Computed values

Crystal	Symmetry	Functional	Rigidity modulus [GPa]	Young's modulus E [GPa]	Poisson's ratio	Volumetric mass density [g/cm3]	Incompressibility K [GPa]	Universal elastic anisotropy (A$_{U}$)
AgPd2Te4	P2/m	r2SCAN+rVV10	20.2	54.8	0.36	8.03	62.5	0.70